Calculated properties

Calculations on an In atom (bonded to 6 O; 3.68 Å from the defect) at an O vacancy holding two H (charge 0; as two H on metals; the missing O was bonded to 3 In and 1 Ga; nearest metals Ga at 1.9 Å, In at 2.3 Å, In at 2.4 Å, In at 2.8 Å and In at 3.6 Å) in amorphous InGaZnO4 of low density (5.53 g/cm³) with r²SCAN (remark: such values missed their lab check, which had only other elements; a learned potential made the glass; includes a lasting rearrangement of the glass) yield a C_Q(¹¹⁵In) of -202 MHz and a quadrupolar asymmetry parameter η_Q of 0.54.